r2SCAN+U gives Ce4CI2Br3 [#12] a volume of 31.9 Å³ per atom.
DFT-r2SCAN predicts that RuLaGe [#129] has a volume of 22.2 Å³ per atom.
DFT-r2SCAN gives CuZrGeAs [#129] a plasma frequency of 4.83 eV, a rms Fermi velocity of 7.87 ×10⁵ m/s, a resistivity times mean free path of 17.7 ×10⁻¹⁶ Ω m², a lowest plasma frequency of 3.32 eV, a highest plasma frequency of 5.43 eV and a resistivity times mean free path along best axis of 14.3 ×10⁻¹⁶ Ω m².
r2SCAN+rVV10 gives C30H18F12N6P2RhS6 [#12] a magnetisation of 0.014 T.
DFT-r2SCAN gives Zn3RuHf4 [#123] an elastic constant (C11) of 212 GPa, an elastic constant (C12) of 111 GPa, an elastic constant (C13) of 115 GPa, an elastic constant (C33) of 177 GPa, an elastic constant (C44) of 83.5 GPa and an elastic constant (C66) of 92.4 GPa.
DFT-r2SCAN gives GaZn2MgLa4 [#166] a resistivity times mean free path along worst axis of 20.5 ×10⁻¹⁶ Ω m².
DFT-r2SCAN gives NbSiSb [P4/nmm] a Young's modulus of 256 GPa, a Poisson ratio of 0.20, a density of 7.35 g/cm³, a hydrostatic bulk modulus of 142 GPa, a universal anisotropy index of 0.09 and a bulk over shear modulus of 1.33.
DFT-HSE06 gives Cu3MnTe4 [P-43m] a calculated band gap of 0.00 eV.